DFT results

| Crystal | Symmetry | Functional | Remark | Heat of formation [eV atom⁻¹] |
|---|---|---|---|---|
| MnFeZnAl3 | I4/mmm | AM05 | doubtful: it includes the strain energy of another functional's geometry | -0.19 |
| La2PtNiN | P4/mmm | DFT-PBEsol | - | -0.94 |
| AgHg2InSe4 | I-42m | SCAN+rVV10 | - | -0.31 |
| La2InFeO6 | R-3 | DFT (LDA) | not the ground state; doubtful: it includes the strain energy of another functional's geometry | -2.66 |